First-principles data

Calculations on the Zn–C complex (Zn_Ga–C_O) in beta-Ga2O3 (charge 0, spin 1/2, on the Ga site with 4 O at a mean 1.84 Å and the O site with 3 Ga at a mean 1.87 Å, about C1 symmetry, nucleus: Ga with 4 O at 1.92 to 2.18 Å and 1 C at 2.00 Å, 2.0 Å from the atom with the most spin) with HSE06 (remark: the isotropic part lacks core polarization) yield a gallium-69 hyperfine parameter along the principal axis of weakest coupling of -65.1 MHz, an intermediate-magnitude principal value of the ⁶⁹Ga hyperfine tensor of -78.7 MHz and a ⁶⁹Ga A-tensor eigenvalue of largest magnitude of -80.4 MHz.